DFT results

Calculations on He bound to the N vacancy in dititanium nitride (Ti2N) (P4_2/mnm, #136) with PBEsol on rescaled r²SCAN geometries (remark: not checked against measurements) yield a base-10 logarithm of the number of vacancies per host atom needed to bind half of the helium atoms at 100 °C of -5.5, a base-10 logarithm of the number of vacancies per host atom needed to bind half of the helium atoms at 400 °C of -3.1 and a base-10 logarithm of the number of vacancies per host atom needed to bind half of the helium atoms at 800 °C of -2.0. Calculations on He trapped at a vacancy of Zr in ZrSi2 (Cmcm) with RPBE on rescaled r²SCAN geometries (remark: not checked against measurements) yield a base-10 logarithm of the number of vacancies per host atom needed to bind half of the helium atoms at 100 °C of -30.8, a base-10 logarithm of the number of vacancies per host atom needed to bind half of the helium atoms at 400 °C of -17.5 and a base-10 logarithm of the number of vacancies per host atom needed to bind half of the helium atoms at 800 °C of -11.3. With RPBE on rescaled r²SCAN geometries, we obtain for He bound to the Al vacancy in AlSc (Pm-3m, #221) (remark: not checked against measurements) a base-10 logarithm of the number of vacancies per host atom needed to bind half of the helium atoms at 100 °C of -21.3, a base-10 logarithm of the number of vacancies per host atom needed to bind half of the helium atoms at 400 °C of -12.1 and a base-10 logarithm of the number of vacancies per host atom needed to bind half of the helium atoms at 800 °C of -7.8. With DFT (r2SCAN), we obtain for He trapped at a vacancy of Al in OsAl (Pm-3m) (remark: not checked against measurements; the lone vacancy reconstructs, with one Os atom moved from its own site to a site of Al) a base-10 logarithm of the number of vacancies per host atom needed to bind half of the helium atoms at 100 °C of -43.7, a base-10 logarithm of the number of vacancies per host atom needed to bind half of the helium atoms at 400 °C of -24.2 and a base-10 logarithm of the number of vacancies per host atom needed to bind half of the helium atoms at 800 °C of -15.1. Calculations on He trapped at a vacancy of C in Ti2AlC (P63/mmc) with PBEsol on rescaled r²SCAN geometries (remark: not checked against measurements) yield a base-10 logarithm of the number of vacancies per host atom needed to bind half of the helium atoms at 100 °C of -4.7, a base-10 logarithm of the number of vacancies per host atom needed to bind half of the helium atoms at 400 °C of -2.7 and a base-10 logarithm of the number of vacancies per host atom needed to bind half of the helium atoms at 800 °C of -1.8.